| crystal | symmetry | case | theory | remark | maximum zone-center phonon frequency (no LO-TO splitting) [cm⁻¹] |
|---|---|---|---|---|---|
| ordered Hf0.75Ti0.25O2 | P-43m | - | r²SCAN | without LO-TO splitting | 750 |
| Hg2STe | P-4m2 | on the lattice of Cd2STe | GGA-PBEsol | without LO-TO splitting | 226 |